At the PBE level, the (110) surface of HfVO4 (space group I41md) (7.1 Å film) shows a max. atomic spin moment ms of 1.287 μB. At the AM05 level, the (110) surface of cubic CaAu2Cd intermetallic (space group #225) (9.7 Å thick film) (remark: doubtful) shows an electronic density of states near the Fermi level (within about 0.2 eV) of 0.462 states/eV per atom. According to PBE0@PBE, a neutral O interstitial in wurtzite AlN (space group P63mc) (48-atom cell) has a theoretical maximum bandgap in the neighbourhood of the Fermi energy of 6.164 eV and a theoretical energy gap between occupied and unoccupied states of 6.164 eV. When undoped AlN (wurtzite, P63mc) is measured, the band gap is 6.2 eV (298 K). According to PBEsol, a neutral Hf-site vacancy (V_Hf) (site 1 of 2) in tetragonal BaSr2Hf3O9 (barium strontium hafnium oxide) (space group #123) (30-atom supercell) has an avg. 1NN radial relaxation around the defect (+ outward, − inward) of 0.058 Å and a displacement d_max of the most displaced host atom of 0.228 Å. At the EAM (force field) level, the (010) surface of orthorhombic Fe3CoPdNi intermetallic (space group #38) (7.4 Å thick film) shows a surface energy of 1.7 J/m². At the vdW-DF-cx level, orthorhombic MgSiO3 perovskite shows a theoretical maximum bandgap in the neighbourhood of the Fermi energy of 5.810 eV and a theoretical energy gap between occupied and unoccupied states of 5.810 eV. Measurements on MgSiO3 (enstatite, Pbca) find a band gap of 8.8 eV (300 K, normal-incidence specular reflectance). According to LDA, Ga replacing Cd (Ga_Cd) in monoclinic CdMnTi2O6 (cadmium manganese titanium oxide) (space group #7) (substitution level 1/4) (remark: not the ground state; doubtful: the moment doesn't fit the electron count, so bands are partly filled on this k-mesh) has a total magnetization of the cell of 19.95 μB and a max. atomic spin moment ms of 4.681 μB. According to PBEsol, a neutral N-site vacancy (V_N) (next to 4 Hf, 1 Nb and 1 Ti) in tetragonal HfTiNbN3 (hafnium titanium niobium nitride) (space group #107) (supercell size: 30 atoms, reference: pure elements) (remark: doubtful) has an energy of formation of 3.4 eV. According to SCAN, hexagonal TaNb2N3 (tantalum niobium nitride) (space group #189) has an electronic density of states near the Fermi level (within about 0.4 eV) of 0.083 states/eV per atom. According to r²SCAN, orthorhombic AlIn2GaTe3Se (space group #71) has a mean separation ⟨d⟩ between aluminum and its 6 closest neighbors of 2.951 Å. According to RPBE, orthorhombic NbW3Se8 (niobium tungsten selenide) (space group #25) has an electronic density of states near the Fermi level (within about 0.4 eV) of 0.255 states/eV per atom. At the PBE level, a neutral P-on-In antisite defect (P_In) (site 1 of 6) in monoclinic In3PAsSb (space group #6) (24-atom supercell) shows a theoretical energy gap between occupied and unoccupied states of 0.000 eV. According to PET-OMat-S (machine-learned potential), the (101) surface of C11b MoGe2 (9.3 Å thick film) has a surface energy of 1.5 J/m². At the LDA level, Sb replacing Ge (Sb_Ge) (site 2 of 2) in orthorhombic CdGeAs2 (space group #39) (12.5% Sb substitution) shows a theoretical energy gap between occupied and unoccupied states of 0.000 eV. According to PBEsol, a neutral La interstitial in tetragonal LaOF (space group P4/nmm) (24-atom cell) has a total magnetization of the cell of 1 μB and a max. atomic spin moment ms of 0.192 μB. According to PBE, a neutral N vacancy in In2CN (space group R-3m) (28-atom cell) has an electronic density of states near the Fermi level (within about 0.4 eV) of 0.364 states/eV per atom. According to PBEsol, trigonal Ni2In3 intermetallic (space group #164) has an electronic density of states near the Fermi level (within about 0.2 eV) of 0.323 states/eV per atom. At the PBE+D3(BJ) level, the (11-20) surface of trigonal AgGaSeTe (space group #156) (9.6 Å thick film) shows an EA of 4.4 eV. According to MACE-MPA-0 (machine-learned potential), the (010) surface of orthorhombic Ta2O5 (tantalum oxide) (space group #65) (13.1 Å thick film) has a surface energy of 0.7 J/m². At the LDA level, monoclinic Ge2Sn3SiN8 (space group #5) shows a volume of 12 Å³/atom. According to HSE03, the (11-20) surface of trigonal InBNP (space group #156) (6.8 Å thick film) has an E_vac − E_VBM of 5.1 eV. At the PBEsol level, a sheet of TiZrPTe2 shows a work function Φ of 5.0 eV. At the HSE06 level, As substituting for Se (site 1 of 4) in a sheet of Sn2GeS2Se4 (25% As) (remark: doubtful) shows a theoretical maximum bandgap in the neighbourhood of the Fermi energy of 0.367 eV, a total magnetization of the cell of 0.000 μB and a max. atomic spin moment ms of 0.000 μB. At the MACE-MPA-0 (machine-learned potential) level, cubic NaTa2O6 (sodium tantalum oxide) (space group #227) shows an incompressibility of 88 GPa.